Calculated properties

the aqueous cleavage of the Si-Cl bond of SiH(SiH3)2-Cl (a cluster model of silicon after a halogen's etch) by HF, 3 further explicit waters, etchant at 1 mol/L, associative path
functional: ωB97M-V/SMD//B3LYP-D4
remark: this method missed its lab check; in ωB97M-V/SMD it lies below a neighboring minimum, so is no barrier from that side
free energy of the second transition state (Si–Cl bond breaking and hydrogen transfer) with respect to the isolated reactants at 25 °C: -0.3 kJ mol⁻¹

aqueous cleavage of the Ti-N bond of Ti(OOH)(OH)2-NHTi(OH)3 (a cluster model of titanium nitride in peroxide) by HF with H3O⁺, reactants plus 3 explicit H2O, preformed etchant complex conc. 1 M, incoming group attaches to the metal first
functional: ωB97M-V/SMD//B3LYP-D4
remark: this method missed its lab check; no saddle was found, so a constrained structure stands in for it; includes the metal's uptake of water; the metal may hold too few waters; forms with a further bridge, which can be much lower, were left out
G(TS2) − G(separated reactants) for the Ti–N bond-breaking step at 25 °C: -28.7 kJ mol⁻¹

NH3-aided breaking of the Si-Si bond by H2O under aqueous conditions in silicon modeled as the cluster Si(SiH3)(OH)2-SiH3, 3 added explicit waters, c(etchant) = 1 mol/L, along the associative path
functional: PBE0-D3(BJ)/SMD//B3LYP-D4
remark: this method missed its lab check; in ωB97M-V/SMD it lies below a neighboring minimum, so is no barrier from that side
ΔG(TS2) vs. separated reactants (Si-Si breaks, H transfer, 25 °C): 40.1 kJ mol⁻¹

H2PO4⁻-induced splitting of MoO2(OH)-OMoO2OH (MoO3 model cluster) at its Mo–O bond under aqueous conditions, pathway with the entering group first bound to the metal, at 1 M etchant with 3 more explicit waters
functional: r²SCAN-D4/SMD//B3LYP-D4
remark: this method missed its lab check; the vibrations don't confirm a saddle; includes the metal's uptake of water; the metal may hold too few waters; forms with a further bridge, which can be much lower, were left out
G(TS2) − G(separated reactants) for the Mo–O bond-breaking step at 25 °C: -25.2 kJ mol⁻¹

In–As bond scission in InCl2(H2O)-AsH2, a molecular model of InAs, via acidic hydrolysis with H3O⁺ in water, 1 M etchant, +3 explicit H2O, hydrolytic cleavage
functional: r²SCAN-D4/SMD//B3LYP-D4
remark: this method missed its lab check; the vibrations don't confirm a saddle; includes the metal's uptake of water; the metal may hold too few waters
G(TS2) − G(separated reactants) for the In–As bond-breaking step at 25 °C: 41.2 kJ mol⁻¹

the aqueous cleavage of the Si-Si bond of Si(OH)2-Si on an edge of a ten-atom cage cut from silicon and capped with H, as on a (100) face (a cluster model of silicon) by HF, 3 further explicit waters, etchant at 1 mol/L, associative path
functional: PBE0-D3(BJ)/SMD//B3LYP-D4
remark: this method missed its lab check; the vibrations don't confirm a saddle
ΔG(separated reactants → TS2) for Si–Si bond cleavage at 25 °C: 61.3 kJ mol⁻¹

the aqueous cleavage of the Si-Si bond of SiF-Si under the dimer of a nine-atom cage cut from Si(100) and capped with H (a cluster model of silicon) by HF2⁻, 3 further explicit waters, etchant at 1 mol/L, associative path
functional: LC-ωPBE-D3(BJ)/SMD//B3LYP-D4
remark: this method missed its lab check; no saddle was found, so a constrained structure stands in for it; in ωB97M-V/SMD it lies below a neighboring minimum, so is no barrier from that side
ΔG(separated reactants → TS2) for Si–Si bond cleavage at 25 °C: 84.4 kJ mol⁻¹

H2SO4-assisted hydrolysis of the B-O bond in B(OH)2-OSi(OH)3 (a borosilicate glass cluster model) in aqueous solution, explicit solvation by 3 extra waters, 1 molar etchant in preassociated form, associative channel
functional: LC-ωPBE-D3(BJ)/SMD//B3LYP-D4
remark: this method missed its lab check; in ωB97M-V/SMD it lies below a neighboring minimum, so is no barrier from that side
free energy of the second transition state (2 hydrogen transfers) with respect to the isolated reactants at 25 °C: 40.7 kJ mol⁻¹